Computed values

crystal, space group, system, functional, remark, result
PbLu2Cl2, R-3m, -, r2SCAN+D3(BJ), -, lattice constant a 4.134 Å; lattice constant c 27.60 Å; density 7.658 g/cm³; mean distance to the nearest neighbour 2.827 Å; mean spacing of the layers 9.200 Å
IrRuMnNb, F-43m, -, r²SCAN, -, lattice constant a 6.221 Å
Zr3GeO8, Fmm2, -, HSE, -, lattice constant a 5.003 Å; lattice constant c 10.45 Å
Ru2NaKO6, C2/c, "substitutional cesium on the potassium site, 1 in 4", HSE, not the ground state, lattice constant a 8.202 Å; lattice constant b 14.03 Å; lattice constant c 7.022 Å; mean distance from the doped site to its 6 nearest neighbours 2.931 Å; change in volume per atom 4.208 %
MoTaSi2C4, P3m1, "substitutional gallium on the molybdenum site, 1 in 4", r²SCAN, -, lattice constant a 3.174 Å; lattice constant c 10.87 Å; mean distance from the doped site to its 4 nearest neighbours 2.003 Å; change in volume per atom 0.261 %
Y4PdZn2Al, -, "(10-10) film, about 7 Å thick ({211} on the underlying cubic axes)", GGA-PBEsol, -, lattice constant a 4.977 Å; lattice constant b 24.33 Å; mean distance to the nearest neighbour 2.907 Å; height between the outermost atoms 5.772 Å
beta-diniobium carbide, -, "substitutional magnesium on the niobium site, 1 in 18", r²SCAN, -, lattice constant a 5.425 Å; lattice constant c 4.962 Å; mean distance from the doped site to its 3 nearest neighbours 2.242 Å; change in volume per atom 0.166 %
SnIn3Sc12, P4/mmm, "substitutional cadmium on the indium site (site 1 of 2), 1 in 6", r²SCAN, -, lattice constant a 4.522 Å; lattice constant c 18.06 Å; mean distance from the doped site to its 12 nearest neighbours 3.196 Å; change in volume per atom -0.155 %